According to scalar-relativistic ωB97M-V, an isolated pair of neutral Ca and Ag atoms (lowest electronic state found, head-on collision, by centre-of-mass energy) (remark: not checked against measurements) has a r_min(E = 1000 eV) of 0.592 Å and a r_min(E = 3000 eV) of 0.4032 Å.
At the r2SCAN+rVV10 level, perovskite SrTiO3 with 1 Ba for Sr in 4 formula units ((001) film at +1% biaxial strain, space group Pmm2, pseudocubic axes a ≤ b) (remark: not checked against measurements; for one orientation of the dopants; the cell is polar, so this may be a frozen ferroelectric's response; omits the quantum motion that keeps real SrTiO3 non-polar; includes local shifts around the defects) shows an ionic polarization calculated from formal charges of 20.0 μC/cm².
According to r2SCAN+rVV10, a free-standing ZrO2 slab (parent phase: polar orthorhombic Pca21, orientation: (101), cation layers: 12) (3 adsorbed H2O per face in a 37 Å² cell, negative face given 1 H⁺ taken from the positive face, polar direction c) (remark: not checked against measurements) has a separation of cation layers 7 and 8 (layer 1 at the face with positive polarization charge) of 1.829 Å, a separation of cation layers 8 and 9 (layer 1 at the face with positive polarization charge) of 1.829 Å, a separation of cation layers 9 and 10 (layer 1 at the face with positive polarization charge) of 1.836 Å, a separation of cation layers 10 and 11 (layer 1 at the face with positive polarization charge) of 1.825 Å and a separation of cation layers 11 and 12 (layer 1 at the face with positive polarization charge) of 1.817 Å.
At the HSE06 level, Mg/Zr co-substituted wurtzite-type AlN with cation fractions x_Mg = 25% and x_Zr = 25% and the dopants successively filling adjacent cation planes normal to [0001] (fully relaxed Al24Mg12Zr12N48 supercell) (remark: this method missed its lab check) shows a theoretical band gap (counting any defect levels) of 2.96 eV.
According to optB88-vdW//r2SCAN+rVV10, the reaction Mo(cht)(CO)3 → Mo(cht)(CO)2* + CO* (Mo(cht)(CO)3 = tricarbonyl(cycloheptatriene)molybdenum) at a full inhibitor layer of butylphosphonic acid (bound by BuPO3H2 → PC4H10O3* + ½ H2; 5.6 per nm²) on bare TiN(100) surface (simulation cell cross-section 1.78 nm²) (remark: not checked against measurements; a surface atom is drawn up, over an unknown barrier; from a constrained structure, not a true saddle; its electronic state is in doubt) has an ETS relative to the separated reactants of 8.55 eV, an ETS − EIS, with the adsorbed state as initial state (IS) of 9.12 eV and a TS energy on the inhibited surface relative to that on the uninhibited surface, each at its best site of 9.40 eV.
At the r2SCAN+rVV10 level, free-standing monolayer 1H-MoS2 with one Nb_Mo substitutional defect and one adsorbed Ta atom (at the minimum-energy position) (remark: a lower state that displaces an atom of the sheet isn't counted) shows an out-of-plane distance from the centre plane of the sheet of 1.78 Å, a Ta Bader charge of 1.37 e, an atomic moment of tantalum by Hirshfeld analysis of 0.00 Bohr magnetons, a N↑ − N↓ of 0 Bohr magnetons, a nearest-neighbor Ta–S distance of 2.29 Å and a nearest-neighbor Ta–Mo distance of 2.40 Å.
At the HSE06 on r2SCAN geometries level, an In atom (with a share of the trapped electrons; neighbours O at 2.08, 2.21, 2.29 and 2.58 Å; nearest metal Ga at 2.59 Å; 3.55 Å from the defect) at interstitial H (charge -1; as a hydroxyl; nearest metals Zn at 2.4 Å, Zn at 2.5 Å, Ga at 2.5 Å, Ga at 2.5 Å and In at 2.8 Å) in a-InGaZnO4 (remark: such values missed their lab check, which had only other elements; a learned potential made the glass; metals trap two of the electrons, and in HSE06 such forms are almost never as stable as charge +1) shows a ¹¹⁵In quadrupolar coupling constant C_Q of -507 MHz and an EFG asymmetry parameter η of 0.59.
According to r2SCAN+rVV10, the etch step (*Si)3SiBr + Br2(g) → (*Si)2SiBr2 + *SiBr (Br2 breaking the Si-Si back bond) on Si(111) covered by 1 ML Br (one per top Si atom) (1.15 nm^2 surface supercell) has a ZPE correction to E_ads before reaction of 0.01 eV.
According to optB86b-vdW on r2SCAN geometries, the point defect W_i in TiTaN2 (space group I41/amd, no. 141) (ordered alloy) (remark: not checked against measurements) has a dissolution energy of W, referenced to bulk W of 9.42 eV.
At the DD-r2SCAN level, the point defect Mo_i in baddeleyite-type hafnium oxide (overall spin moment 0 μB when the defect charge is 0, 1 μB when it is -1, metastable arrangement when it is 0) (remark: a lower electronic state was found; the carrier changes its orbital on the way; such barriers missed their lab check, and real ones can be far lower) shows a Marcus barrier for conduction-band electron capture by the 0 charge state of 0.00 eV.
At the harmonic transition-state theory on rev-vdW-DF2 level, the reaction Ru(C6H6)* + O* → Ru* + cyclo[CH(O)CHCHCHCHCH]* on Ru(10-11) (remark: this method missed its lab check on barriers; the saddle is only one stage's, and another may be higher; DFT didn't follow the whole path) shows a base-10 logarithm of the per-site forward rate constant in s⁻¹ at 200 °C and unit coverages of -11.6, a base-10 logarithm of the per-site forward rate constant in s⁻¹ at 300 °C and unit coverages of -7.2, a base-10 logarithm of the per-site forward rate constant in s⁻¹ at 400 °C and unit coverages of -4.1 and a log₁₀(k_−1/s⁻¹), reverse step, per site with θ = 1 for each reacting adsorbate, T = 300 °C of 0.3.
At the HISS level, interstitial O in amorphous In-Ga-Zn-O with an In:Ga:Zn atomic ratio of 3:1:1 (at a site where it rests at charge 0 as a peroxide ion, with O bonded to In at 2.16 Å, In at 2.19 Å, and O bonded to In at 2.16 Å, In at 2.19 Å, Zn at 2.48 Å) (remark: a learned potential made the glass; not checked against measurements, and a related check on crystals missed; a single hole may be bound too weakly; one site in one model) shows an effective electron correlation energy (U) of -0.05 eV.
At the r2SCAN+rVV10//rev-vdW-DF2 level, SiICH2CHCH2* decomposition to CH2CHCH2* + SiI* on an Si-terminated MnP-type RhSi(011) slab with axes labelled so that b < a < c (remark: not checked against measurements) shows a reaction energy with each species adsorbed separately of 0.33 eV.
At the LAK ΔSCF on r2SCAN geometries level, an O atom (neighbours Zn at 1.96 Å (which has 4 O), In at 2.04 Å (6 O), In at 2.23 Å (5 O); 2.63 Å from the defect) at interstitial H (charge -1; as H on metal; nearest metals In at 1.8 Å, In at 2.1 Å, Ga at 3.3 Å, Zn at 3.4 Å and In at 3.6 Å) in non-crystalline In–Ga–Zn oxide with [In]:[Ga]:[Zn] = 2:2:1 (remark: not checked against measurements; a learned potential made the glass; usually not the lowest form at this charge; without the cell's charged background, about 0.2 eV higher per unit of positive charge) shows an O 1s chemical shift in binding energy, referenced to the average of all O sites in the defect-free film of -0.95 eV.
According to r2SCAN with HSE06 band edges, the point defect Na_i in ferroelectric lithium tantalate (remark: a lower state may be missing; the guest may have taken a host atom's site; such peaks were too low in GaN) has an emission peak energy for radiative hole capture in charge state 0 of 3.81 eV.
According to r2SCAN+rVV10, F-containing a-Al2O3 after O → 2 F exchange at 0.9 O/nm² (rearranged structure) (1.11 nm^2 surface supercell) (remark: one patch of a glass that a learned potential made) has a change in the vacuum level from the unmodified surface, with potentials aligned deep in the slab of -0.02 eV.
At the r2SCAN+rVV10 level, WZ GaN(0001) between (0001)-oriented titanium plates with no voltage across them (8 cation planes thick, hcp Ti strained to fit the film, single domain) (remark: not checked against measurements; an electrode reconstructed; an interface reacted; carriers spilled into the film in r2SCAN+rVV10, so barriers and fields reflect a pinned band edge, not the interface) shows a normalized out-of-plane polarization P/P_bulk in the middle of the film of 102 %.
According to transition-state theory on rev-vdW-DF2//r2SCAN+rVV10, the etch step (*Ge)2SiF2 + HF(g) → (*Ge)SiF3 + *GeH (HF breaking the Si-Ge back bond; once the site has reacted with 1 F2) on (100)-(2×1) Si0.5Ge0.5 with one F on each dimer atom (initial bond lengths at one Si site: Si–F 1.58 and 1.59 Å, Si–Ge 2.37 and 2.37 Å, cell area 1.22 nm²) (remark: r2SCAN+rVV10 missed its lab check on barriers; one random arrangement of the alloy) has a log10 of the rate of passing over the activation barrier in s⁻¹ per available site, gas reactant at 1 Torr, 25 °C of -11.8, a log10 of the rate of passing over the activation barrier in s⁻¹ per available site, gas reactant at 1 Torr, 250 °C of -5.8, a log10 of the rate of passing over the activation barrier in s⁻¹ per available site, gas reactant at 1 Torr, 600 °C of -2.4, a log10 of the unimolecular rate constant in s⁻¹ at 25 °C, adsorbed state to transition state of -8.7, a log10 of the unimolecular rate constant in s⁻¹ at 250 °C, adsorbed state to transition state of 0.2 and a log10 of the unimolecular rate constant in s⁻¹ at 600 °C, adsorbed state to transition state of 4.9.
At the ωB97M-V//ωB97X-D3(BJ) level, gaseous PtCl2(CO)2 (name: dicarbonyldichloroplatinum) shows a weight of C-centered 2p orbitals in the relaxed anion's excess-electron orbital of 30 %, a weight of Pt-centered 5d orbitals in the relaxed anion's excess-electron orbital of 21 %, a weight of Cl-centered 3p orbitals in the relaxed anion's excess-electron orbital of 18 %, a weight of O-centered 2p orbitals in the relaxed anion's excess-electron orbital of 16 %, a weight of C-centered 2s orbitals in the relaxed anion's excess-electron orbital of 9 % and an rms radius of the added electron's orbital at the anion equilibrium geometry of 2.2 Å.
At the RPBE level, near-interface oxygen vacancy in a-SiO2/a-InGaZnO4 (2.2 Å into the amorphous InGaZnO4 from interface 1, total charge 0, reaction: the O vacancy + H2 → 2 H on its cations) (remark: one path at one site in one model; may include a change elsewhere in the stack; not checked against measurements) shows a relative energy of the initial state (zero: separated neutral site and H2 gas molecule) of 0.71 eV, an ETS − E(site⁰) − E(H2, gas) of 1.38 eV and an EFS relative to neutral site + H2(g) of 0.77 eV.
At the ωB97M-V/C-PCM//B3LYP-D4 level, Si-O scission by HF with HOAc (aqueous, SiO2 modeled as the cluster Si(OSiH3)3-OH) (associative reaction path, 1 M etchant as a preformed complex, 3 added explicit waters) (remark: this method missed its lab check) shows a Gibbs free energy barrier at 25 °C (largest rise from the reactants or any preceding minimum) of 62.5 kJ mol⁻¹ and a common logarithm of the transition-state theory (TST) rate per bond per second with 1 molar pre-associated etchant at 25 °C of 1.8.
At the harmonic transition-state theory on r2SCAN+rVV10//rev-vdW-DF2 level, the surface reaction Co(TMEDA)Cl2(ads) + AlI2(ads) → Co(TMEDA)Cl(ads) + AlClI2(ads) on CoAl(110) with Al/Co termination (tmeda: tetramethylethylenediamine) (remark: the same calculation in rev-vdW-DF2 missed its lab check on barriers; an adsorbate has partly split; the energy of spin polarization is rev-vdW-DF2's; may be too high, as its change with spin is borrowed; the barrier may be far too high, as the path may not begin at the reactant's lowest pose; the slab's lower magnetic state isn't used; further bonds break past the saddle) shows a log₁₀(k_−1/s⁻¹), reverse step, per site with θ = 1 for each reacting adsorbate, T = 300 °C of -6.9.
According to rev-vdW-DF2, NH3 adsorbed on the clean NiAl(110) surface (molecular adsorption, coverage 1.08 nm⁻²) (remark: the same calculation in r2SCAN+rVV10 missed its lab check) has an E_slab+ads − E_slab − E_ads,free of -0.88 eV.
According to r2SCAN, N on O's site in amorphous In-Ga-Zn oxide (In:Ga:Zn = 2:1:2) (at an O site originally bonded to Zn at 1.98 Å, In at 2.08 Å, In at 2.09 Å) (remark: a learned potential made the glass; not checked against measurements, and a related check on crystals missed; one site in one model) has a (+1/−1) transition level above the valence band of 0.57 eV.